DFT results

K2GeH6 (No. 225) / r2SCAN0 / V/N 13 A^3/atom
Al5InAs6 (No. 162), -3% uniaxial strain along [1-100] / PET-OMat-S (machine-learned potential) / V/N 19 A^3/atom